First-principles data

- clean Al(110) + 4.4 Cl/nm², recoil ejection of Al from the surface, 0 K, 0.90 nm² cell, one trajectory: Al kicked outward along the normal with 10.26 eV, 7 Al-Al and 2 Al-Cl bonds to the surface, 2.12 Å below the topmost atom: r²SCAN molecular dynamics force pulling the Al back (at 86.51 fs) 0.16 eV/Å, force pulling the Al back (at 106.32 fs) 0.28 eV/Å, force pulling the Al back (at 123.97 fs) 0.38 eV/Å, force pulling the Al back (at 147.08 fs) 0.39 eV/Å